{"compound": "Al2Ce", "space_group": "Fd-3m, #227", "method": "r²SCAN+D4", "m_spin(Ce) [μ_B]": 0.92, "measured": "ordered moment = 0.53 μB (for Ce)"}
{"compound": "CeRu2Si2", "space_group": "I4/mmm, #139", "method": "BLYP", "m_spin(Ce) [μ_B]": 0.74}
{"compound": "CeIn3", "space_group": "Pm-3m, #221", "method": "optB86b-vdW", "m_spin(Ce) [μ_B]": 0.80, "measured": "ordered moment = 0.65 μB (AuCu3 type, for Ce)"}
{"compound": "filled skutterudite CeFe4P12", "space_group": "Im-3", "method": "revTPSS", "m_spin(Ce) [μ_B]": 0.00}